Computed values

Crystal, Symmetry, Theory, Remark, Intrinsic c-axis conductivity per unit relaxation time (σ_c/τ) at T = 300 K [×10¹⁸ per Ω m s], Intrinsic c-axis conductivity per unit relaxation time (σ_c/τ) at T = 600 K [×10¹⁸ per Ω m s], Intrinsic c-axis conductivity per unit relaxation time (σ_c/τ) at T = 900 K [×10¹⁸ per Ω m s]
Ca5Ga2Sb6, Pbam, r2SCAN + spin-orbit coupling, "The undoped crystal's own electrons and holes change the coefficient by 10 μV/K or more up to 10¹⁹ per cm³ at 300 K, up to 10²⁰ at 600 K and up to 10²⁰ at 900 K, and the second set's often at heavier doping and lower temperature too. Those values, of which some even have their sign reversed, hang on the gap, and on giving electrons and holes the same relaxation time. r2SCAN usually makes a gap too narrow. HSE06 gives these bands a gap of 0.30 eV", 1.1, 7.0, 15